DFT results

2H-aluminum nitride, B–Ge defect pair (B(Al)–Ge(Al)), net charge +1 e | DFT (r2SCAN) (remark: such values missed their lab check, which had only other elements) | Al 2p binding-energy shift from the defect-free crystal in the initial-state approximation (average of 2 atoms 2.6 Å from the defect center) 0.63 eV | Al 2p XPS binding energy shift from the pristine host (initial-state approximation, one atom 3.8 Å away from the defect center) 0.44 eV | Al 2p binding-energy shift from the defect-free crystal in the initial-state approximation (average of 2 atoms 4.0 Å from the defect center) 0.44 eV | Al 2p binding-energy shift from the defect-free crystal in the initial-state approximation (average of 2 atoms 4.3 Å from the defect center) 0.40 eV